HfCu8In3 (P3m1), neutral In vacancy (next to 12 Cu and 4 In), 36-atom cell, from the pure elements / GGA-PBEsol / defect formation energy: 0.50 eV
BaTa6O16 (Amm2), Ru substituting for Ta (site 4 of 4), 8.33% Ru / GGA-PBEsol / total spin magnetic moment of the cell: 3 μB / largest single-site spin moment (m_max): 1.472 μB
Hf2MoPd (#225), neutral Hf-on-Mo antisite, calculated in a cell of 32 atoms / HSE / density of states within about 0.4 eV of the Fermi energy: 0.471 states/eV per atom
(1 0 0) Pd8SbSe2 surface (#12), 7.0 Å thick film / r²SCAN / average nearest-neighbor distance ⟨dNN⟩: 2.596 Å / film thickness measured between the outermost atomic centers: 5.410 Å / smallest interatomic separation: 2.466 Å